Computed values

## isolated neutral Nb–Pd diatomic system, lowest state found, classical two-body scattering using the repulsive portion of V(R), COM collision energy
scalar-relativistic r²SCAN results
remark: not checked against measurements
transport cross-section σ_tr at E = 100 eV: 4.57 Å²
transport cross-section σ_tr at E = 300 eV: 3.04 Å²
transport cross-section σ_tr at E = 1000 eV: 1.78 Å²
transport cross-section σ_tr at E = 3000 eV: 0.956 Å²

## isolated neutral Co–Ge diatomic system, lowest state found, classical two-body scattering using the repulsive portion of V(R), COM collision energy
scalar-relativistic MP2 results
remark: not checked against measurements; less sure, as one determinant describes the pair poorly; far from CCSD(T), as second order isn't enough
transport cross-section σ_tr at E = 100 eV: 3.51 Å²

## isolated neutral Si–Re diatomic system, lowest state found, classical two-body scattering using the repulsive portion of V(R), COM collision energy
scalar-relativistic ωB97M-V results
remark: not checked against measurements
transport cross-section σ_tr at E = 100 eV: 3.93 Å²
transport cross-section σ_tr at E = 300 eV: 2.42 Å²
transport cross-section σ_tr at E = 1000 eV: 1.26 Å²
transport cross-section σ_tr at E = 3000 eV: 0.643 Å²

## an isolated pair of neutral Br and Tl atoms, lowest electronic state found, classical scattering by the repulsive part of the potential, by centre-of-mass energy
scalar-relativistic Hartree-Fock results
remark: not checked against measurements
transport cross-section σ_tr at E = 100 eV: 5.29 Å²
transport cross-section σ_tr at E = 300 eV: 3.39 Å²
transport cross-section σ_tr at E = 1000 eV: 1.94 Å²
transport cross-section σ_tr at E = 3000 eV: 1.06 Å²